DFT results

Mn(C3H6O)2(SCN)2 in P-1 was studied in r²SCAN+rVV10, where its m_h* along a equals 1.5 m_0.

Within r²SCAN+U+rVV10 shifted to the HSE06 gap, MnPbK2Br6 in R-3 is found to have a direct absorption edge (α = 1 μm⁻¹) of 4.04 eV, a calculated absorption threshold measured from the band-gap energy of 0.17 eV, a direct absorption edge (α = 10 μm⁻¹) of 4.35 eV, a linear absorption coefficient (direct transitions, 589 nm) of 0.00 per μm and a maximum theoretical PV efficiency for a 0.5-micrometer-thick absorber (direct absorption only) of 0.0 %.

Within r2SCAN, GdLuCu2O2S2 in P4mm is found to have a mean Gd spin magnetic moment including the spin polarization it induces of 7 μB.

Within r2SCAN, Cu2UP2 in P-3m1 is found to have a reflectivity (450 nm) of 46 %, a reflectivity (550 nm) of 44 %, a reflectivity (633 nm) of 45 % and a reflectivity (650 nm) of 45 %.